Calculated properties

α-quartz SiO2(0001) with 9.7 geminal silanols per nm², etch step (*O)SiF3 + COF2(g) → *OCOF + SiF4(g) (COF2 breaking the last Si-O back bond; once the site has reacted with 1 HF), 1.44 nm² cell / HSE06-D3(BJ)//r2SCAN+rVV10 (remark: r2SCAN+rVV10 missed its lab check on barriers; includes a rearrangement after desorption) / largest forward energy span between any two states of the reaction profile, including desorption: 3.04 eV